Within hybrid DFT (HSE06), PbSi<sub>2</sub>Ge<sub>2</sub>O<sub>9</sub> in No. 40 (remark: doubtful: it includes the strain energy of another functional's geometry) is found to have an enthalpy of mixing ΔH<sub>mix</sub> from the P-6c2 end members PbSi<sub>4</sub>O<sub>9</sub> and PbGe<sub>4</sub>O<sub>9</sub> of 23.13 meV per atom.